Calculated properties

Formula; Symmetry; System; Method; Result
LuIn3O6; C2; spin polarization neglected; r2SCAN; "density 7.67 g/cm³; cohesive energy 5.20 eV/atom"
LiMgGeOsO6; Pnn2; -; r2SCAN; "density 6.42 g/cm³; cohesive energy 5.12 eV/atom"
FeAuSi2; P2_1; -; r2SCAN; "density 9.23 g/cm³; energy above competing phases 65 meV/atom; cohesive energy 4.50 eV/atom; states at Fermi level 0.14 per eV per atom"
Y2Mg4C3Se; P-3m1; -; r2SCAN+rVV10; "density 4.07 g/cm³; energy above competing phases 84 meV/atom; cohesive energy 4.68 eV/atom"
NiCoTe3; R-3m; -; r2SCAN+rVV10; "density 7.35 g/cm³; energy above competing phases 89 meV/atom; cohesive energy 3.61 eV/atom; states at Fermi level 0.68 per eV per atom"
Ti2TaC; P21/m; -; r2SCAN; "density 8.30 g/cm³; energy above competing phases 56 meV/atom; cohesive energy 6.75 eV/atom; states at Fermi level 0.74 per eV per atom"
Sc2GaN3; Pmn2_1; -; r2SCAN; "density 4.87 g/cm³; energy above competing phases 49 meV/atom; cohesive energy 5.83 eV/atom"
NbMoAs2; P2_1/m; -; r2SCAN; "density 8.19 g/cm³; energy above competing phases 64 meV/atom; cohesive energy 4.94 eV/atom; states at Fermi level 0.52 per eV per atom"
TiGaSn; P4/nmm; -; r2SCAN; "density 6.81 g/cm³; energy above competing phases 50 meV/atom; cohesive energy 3.92 eV/atom; states at Fermi level 0.57 per eV per atom"
MgSc3GeN5; P3m1; -; r2SCAN; "density 4.30 g/cm³; energy above competing phases 125 meV/atom; cohesive energy 5.64 eV/atom"
Ru2VO4F2; Pmn2_1; -; r2SCAN+U; "density 5.97 g/cm³; energy above competing phases 66 meV/atom; states at Fermi level 0.27 per eV per atom"
Sc4Si; P-1; -; r2SCAN; "density 3.08 g/cm³; energy above competing phases 93 meV/atom; cohesive energy 4.49 eV/atom; states at Fermi level 0.67 per eV per atom"